Calculated properties

| compound | space group | theory | volume per atom [Å3/atom] |
|---|---|---|---|
| Y3NiSn5 | P-62m | r2SCAN | 24.4 |
| Pd5AgBi | P4/mmm | r2SCAN | 17.6 |
| CsAuThSe3 | Cmcm | r²SCAN+rVV10 | 30.7 |
| Mg2Ga3Al3 | Pmmm | r2SCAN | 17.4 |
| SrAsSe3 | P21/c | r²SCAN+rVV10 | 27.8 |
| TlCu2SnF8 | P-1 | r²SCAN+U | 16.0 |
| TiVAl6 | P4/mmm | r2SCAN | 15.2 |
| BaRhPt2Ga4 | R-3m | r2SCAN | 19.2 |
| Fe2RuGaC | P4/mmm | r2SCAN | 11.8 |
| BiRe2O6 | C2/c | r2SCAN | 12.2 |
| V6Rh5Pt | Immm | r2SCAN | 13.7 |
| Y6Si2AsSe3 | C2/m | r2SCAN | 24.7 |
| La3Ga3Si | Imm2 | r2SCAN | 25.8 |
| Rb3Er3PaS8 | R-3m | r²SCAN+rVV10 | 28.3 |
| Tl3Ho3US8 | R-3m | r²SCAN+rVV10 | 27.2 |
| CsAgFe2Br8 | P-3 | r²SCAN+U+rVV10 | 31.4 |
| RbV2Br6 | C2/m | r²SCAN+U+rVV10 | 32.5 |
| RbZnRhF6 | Imma | r2SCAN | 15.4 |
| C4H16Cl6N2Sn | Pnnm | r²SCAN+rVV10 | 12.5 |
| ZnVF6 | P-1 | r²SCAN+U | 12.3 |
| BaRuIrSi2 | I-4m2 | r2SCAN | 20.4 |
| TaTcIrAl | F-43m | r2SCAN | 14.9 |
| C38H18O12S2 | P-1 | r²SCAN+rVV10 | 9.6 |
| Pt8AuB5 | C2/m | r2SCAN | 13.0 |
| La2Pd2SbP | P-6m2 | r2SCAN | 23.4 |
| Pd6AgAu | C2/m | r2SCAN | 15.5 |
| Cs3WF7 | P4/mbm | r²SCAN+U | 21.1 |
| LaCl2F | C2/c | r2SCAN | 24.1 |
| AuNb2S4 | P3m1 | r²SCAN+rVV10 | 18.7 |
| Cs3NaCa2F9 | P-3m1 | r2SCAN | 18.5 |
| ZnCoGe2O6 | P2_1/c | r²SCAN+U | 11.6 |
| C10H12Br4Cl2CuN2O | P-1 | r²SCAN+rVV10 | 13.4 |